Calculated properties

crystal; symmetry; system; functional; remark; result
a-InGaO (In:Ga = 3:1); -; "Ga atom (neighbours O at 1.78, 1.83 and 1.87 Å; nearest metal Ga at 3.00 Å; 1.4 Å from the defect) with the most spin in its sphere at an O vacancy with one H 3.9 Å away (charge 0; as H on metal; the missing O was bonded to 1 In and 2 Ga; the metals nearest to the vacant site are Ga at 1.4 Å, In at 2.2 Å, In at 2.5 Å, In at 2.6 Å and In at 3.6 Å)"; LAK on r²SCAN geometries; "not checked against measurements; a learned potential made the glass; the isotropic part lacks core polarization; this form is never the stable one in HSE06"; "Ga-69 isotropic HFCC 1176 MHz; principal hyperfine parameter A_ii(⁶⁹Ga), smallest by absolute value 1105 MHz; principal value of A(⁶⁹Ga) with the second-largest magnitude 1108 MHz; principal ⁶⁹Ga hyperfine coupling constant of largest magnitude 1313 MHz"
wurtzite gallium nitride; P6_3mc, #186; beryllium–beryllium complex (Be_i–Be_Ga), charge +1, Cs symmetry, local vibrational mode: the 2nd highest of 10; RPBE at r²SCAN's lattice; -; harmonic frequency 812 1/cm
Ge(100)-(2×1), with one H on each dimer atom; -; etch step (*Ge)2(*GeH)GeF + F(g) → (*Ge)(*GeH)GeF2 + *Ge• (F• breaking the Ge-Ge back bond), 1.28 nm² cell; HSE06-D3(BJ)//r²SCAN+rVV10; "not checked against measurements; its electronic state is in doubt"; E_rxn at the lowest-energy site found, separated reactants → product -2.89 eV
rutile tin dioxide; P4_2/mnm, #136; zinc–tantalum complex (ZnSn–TaSn), charge 0, spin 1/2, about Cs symmetry, nucleus: Ta with 6 O at 1.86 to 2.09 Å, part of the defect, 4.92 Å from the atom with the most spin; DD-PBE0 on HSE06 geometries; "transition-metal guests' couplings missed their lab check; the PAW potential made test molecules' isotropic parts too large; the isotropic part lacks core polarization"; isotropic hyperfine coupling constant of ¹⁸¹Ta 0.22 MHz
the reaction Ti(N(CH3)2)3(Cp)* → Ti(N(CH3)2)2(Cp)* + N(CH3)2* on Si-terminated C54-TiSi2(111) precovered with 7.7 CH3 per nm²; -; 1.82 nm² cell; harmonic transition-state theory on rev-vdW-DF2; "this method missed its lab check on clean surfaces' barriers; the barrier may be too high, as the path starts above the reactants' lowest state; the surface itself rearranges; the layer rearranges into a higher form than its reference, and a lower one may exist; may be too fast, as any rise to the separated fragments isn't counted"; log₁₀ of the reaction probability per gas-surface collision at 300 °C, without blocking by the layer -21.7
wurtzite aluminum nitride; P6_3mc, #186; substitutional sodium impurity at the aluminum site (NaAl), charge -1, spin 1/2, about Cs symmetry, nucleus: Al with 4 N at 1.87 to 1.91 Å, 1.91 Å from the atom with the most spin; HSE06; -; "²⁷Al C_Q 6.28 MHz; η_EFG 0.29; N↑ − N↓ in the atom's Voronoi cell 0.000 electrons; s-orbital spin population in the atom's PAW sphere -0.003 electrons; p contribution to the site's PAW-sphere spin magnetisation -0.005 electrons; d-projected spin magnetization within the atom's PAW sphere 0.004 electrons"
hydroxylated monoclinic HfO2(-111) surface (2.3 terminal OH/nm², 2.3 bridging OH/nm²); -; Hf atom (bonded to 4 N, and to O of the surface) of intact adsorbed Hf(NEt2)4, coverage 0.57 × 10¹⁴ cm⁻²; r²SCAN ΔSCF on r²SCAN+rVV10 geometries; "its lab check passed, but had no case like this; at best metastable, as a reacted form is lower; less sure for a transition metal in a compound"; "Hf 4f7/2 binding energy shift relative to the substrate peak -1.43 eV; initial-state contribution to the substrate-referenced hafnium 4f7/2 binding-energy shift -1.35 eV; relaxation contribution to the Hf 4f7/2 chemical shift with respect to the substrate peak -0.08 eV"
product complex of the gas-phase ligand exchange Ru(C2H5)Cp(CO)2 + BCl3 → RuCpCl(CO)2 + BCl2CH2CH3; -; multiplicity = 1; r²SCAN-D4//ωB97X-D3(BJ); not checked against measurements; enthalpy relative to the separated reactants at 298 K -51.6 kJ/mol
TaN(100) (cubic, clean, distorted); -; O atom (bonded to 2 Ta of the surface) of adsorbed atomic O, coverage 0.65 × 10¹⁴ cm⁻²; RPBE ΔSCF on r²SCAN+rVV10 geometries; "its lab check passed, but had no case like this; the thin slab distorts; the surface is metastable, as it has a lower form; a lower magnetic state wasn't used; the slab is probably too thin, so it may be 0.4 eV off; a bond of the surface opens"; binding energy of the O 1s photoemission line (zero at the Fermi level, calibrated using one measured line) 530.42 eV
ordered ZnSe0.25S0.75; P-43m, #215; substitutional molybdenum impurity at the zinc site (MoZn), ordered alloy; HSE06; -; "d_min(Mo–S), q = -1 2.48 angstrom; Mo displacement from the ideal lattice site, charge state -1 0.42 angstrom"
monoclinic zirconia; -; yttrium–tantalum complex (YZr–TaZr), charge 0, atom: Ta with 7 O at 1.91 to 2.22 Å, part of the defect; r²SCAN; -; ground-state q_Bader(Ta) 2.92 e
Si-N hydrolysis in Si(OSiH3)3-NHSiH3 (SiON cluster model, aqueous, NH3-assisted); -; 3 additional explicit H₂O, etchant at 1 mol L⁻¹, associative reaction path; r²SCAN-D4/SMD//B3LYP-D4; "this method missed its lab check; ωB97M-V's Si-N barriers are far below those from measured etch rates"; "largest free energy barrier at 25 °C measured from the reactants or any preceding minimum 49.9 kJ/mol; base-10 logarithm of the per-bond Eyring rate in s⁻¹ at 25 °C and an etchant concentration of 1 mol L⁻¹ 4.1"
dimolybdenum carbide; Pbcn, #60; V_Mo–B complex, B coordinated by 1 C and 4 Mo; r²SCAN+rVV10 on rescaled r²SCAN geometries; not checked against measurements; "binding energy of interstitial boron to the vacancy excluding ZPE (positive for attraction) 0.91 eV; trapping energy of interstitial boron at the vacancy (positive if trapping is favourable, including r2SCAN zero-point energy) 0.93 eV"
amorphous Ga-Zn oxide (Ga:Zn = 5:1); -; Ga atom (bonded to 5 O at 1.81 to 2.13 Å), defect-free, quenched sample 4; r²SCAN with semicore states; "such values missed their lab check; a learned potential made the glass"; ⁷¹Ga C_Q 21.5 MHz
amorphous phase of In-Ga-Zn-O with 1:2:1 cation stoichiometry; -; Zn atom (bonded to 4 O at 1.88 to 2.17 Å), undefected host, quenched structure no. 7; LAK on r²SCAN geometries; "such values missed their lab check; a learned potential made the glass"; ⁶⁷Zn NQCC (C_Q) -37.1 MHz
third intermediate in the aqueous cleavage of the Si-Ge bond of SiH3-GeH3 (a cluster model of SiGe) by F⁻ with NH4⁺; -; "3 further explicit waters, etchant at 1 mol/L, its parts already together, associative path; at this point: with the bond broken and a new group on the center"; ωB97M-V/SMD//B3LYP-D4; -; "central Si atomic charge (IAO) 1.05 e; IAO partial charge of the leaving germanium atom -0.41 e"
a-InZnO (In:Zn = 2:1); -; "O atom (bonded to 3 In and 1 Zn; 3.96 Å from the defect) at interstitial H (charge -1; as H on metal; nearest metals Zn at 1.7 Å, In at 2.0 Å, Zn at 2.5 Å, In at 3.1 Å and In at 3.3 Å)"; r²SCAN; "such values missed their lab check; a learned potential made the glass; usually not the lowest form at this charge; includes a lasting rearrangement of the glass"; "NQCC C_Q for ¹⁷O 2.36 MHz; quadrupolar asymmetry 0.51"
thermal ALD of ZrAl3 on Al-terminated D023-ZrAl3(110) from Zr(N(CH3)2)4, then Al(CH3)2Cl, then H2; -; doses: 10 Pa for 2 s then 100 Pa for 10 s then 100 Pa for 10 s, with 5 s purges; a mean-field microkinetic model on optB88-vdW//rev-vdW-DF2 (worse than guessing on published processes); "this model missed its lab check; growth from the precursor alone may be false; the model has no sink for the precursor's carbon, so any that stays limits growth; saturation is unsure, as dense layers rebuild the surface; growth, with solid C favoured; the amount may depend on the film's assumed reach; the co-reactant alone keeps depositing its own metal; the precursor alone deposits more if its residues can form a compound"; "net Al deposition per ALD cycle at 400 °C 20 atoms/nm²; net Zr deposition per ALD cycle at 400 °C 6.8 atoms/nm²"
tantalum disilicide; P6_222, #180; Cr_i migration; r²SCAN; -; "QTAIM (Bader) net atomic charge of Cr at the saddle point -0.27 e; magnetic moment of Cr at the transition state 0.65 μB; transition-state relaxation volume 18.8 Å3; shortest Cr-Si interatomic distance at the saddle point 2.10 angstrom; shortest Cr-Ta interatomic distance at the saddle point 2.42 angstrom"
amorphous phase of In-Ga-Zn-O with 2:1:3 cation stoichiometry; -; "O atom (bonded to 2 In and 2 Zn; 3.74 Å from the defect) at interstitial H (charge -1; as a hydroxyl; nearest metals Zn at 2.4 Å, Ga at 2.5 Å, Ga at 2.5 Å, Ga at 2.6 Å and Zn at 3.3 Å)"; HSE06 on r²SCAN geometries; "such values missed their lab check; a learned potential made the glass; metals trap two of the electrons, and in HSE06 such forms are almost never as stable as charge +1; includes a lasting rearrangement of the glass"; NQCC C_Q for ¹⁷O -3.63 MHz
nitrogen dangling bond with three Ga neighbours plus an added H atom, near the interface of a Si3N4 on GaN(1-100) stack; -; GaN side of interface 1, d = 0.8 Å; HSE06; "one site in one model; the carrier is trapped on other atoms nearby; a lower structure may be missing; not checked against measurements"; E_bind of H (isolated-atom reference, positive = stable against loss of the atom), same charge 0 with and without the atom 4.77 eV
amorphous-phase As2Se3; -; one NH3 molecule, guest at the saddle point, in the migration bottleneck of one glass model, centred 2.09 Å from the nearest atom before gas insertion, tightest contact N to As 2.48 Å; r²SCAN+rVV10; "a learned potential made the glass; a lower path may be missing"; "Bader charge q_mol of the molecule 0.06 e; r_max (longest bond in the molecule) 1.021 angstrom; Δr_max of the host atoms 1.24 angstrom; strain energy of the glass network 0.58 eV"
a-InZnO (In:Zn = 1:3); -; "Zn atom (bonded to 4 O; 2.66 Å from the defect) at interstitial H (charge +1; as a hydroxyl; nearest metals Zn at 2.2 Å, Zn at 2.3 Å, Zn at 2.5 Å, Zn at 2.7 Å and Zn at 2.7 Å)"; r²SCAN; "not checked against measurements; a learned potential made the glass; without the cell's charged background, about 0.2 eV higher per unit of positive charge; with the core hole its sign may differ"; "initial-state Zn 1s core-level binding energy shift relative to the Zn average in the defect-free film 0.25 eV; initial-state ΔBE(Zn 1s) vs. the same atom without the defect 0.33 eV"
α-alumina; -; vacancy–hafnium complex (VAl–HfAl), ground-state configuration in each charge state; HSE06; "the supercell may bias an open shell's anisotropy; not checked against measurements"; "formation energy change ΔE_form at the VBM for defect charge -1 and a -1.5% hydrostatic change in cell volume 316 meV; formation energy change ΔE_form at the VBM for defect charge -1 and a +1.5% hydrostatic change in cell volume -323 meV; formation energy at -2% (001) biaxial strain relative to the unstrained crystal, charge state -1, Fermi level at the valence band maximum 300 meV; formation energy at +2% (001) biaxial strain relative to the unstrained crystal, charge state -1, Fermi level at the valence band maximum -655 meV; E_form(ε = -1%) − E_form(ε = 0), uniaxial σ ∥ [100], q = -1, E_F = E_V, lowest-energy orientation -5 meV; E_form(ε = +1%) − E_form(ε = 0), uniaxial σ ∥ [100], q = -1, E_F = E_V, lowest-energy orientation -142 meV"